Calculated properties

Q: What does r2SCAN+rVV10 give for Sn-doped CaTiO3 perovskite (5 Sn replacing Ti per 8 f.u.) (one quasi-random cell, stress-free, space group P1, pseudocubic axes a ≤ b ≤ c) (remark: not checked against measurements)?
A: The lattice parameter a is 3.888 Å, the b lattice parameter is 3.899 Å, the c-axis length is 3.904 Å, the V per formula unit is 59.17 Å³, the average bond angle at the anions bridging octahedra is 148.9 ° and the largest absolute difference between a cell angle and 90° is 1.6 °.

Q: What does scalar-relativistic MP2 give for the selenium–tungsten neutral-atom pair in isolation (lowest electronic state found, spin-unrestricted) (remark: unlike r2SCAN's)?
A: The twice the total spin projection (2S_z) at 1.3 Å is 2, the twice the total spin projection (2S_z) at 1.4 Å is 2, the twice the total spin projection (2S_z) at 1.5 Å is 2, the twice the total spin projection (2S_z) at 1.6 Å is 2 and the twice the total spin projection (2S_z) at 1.8 Å is 2.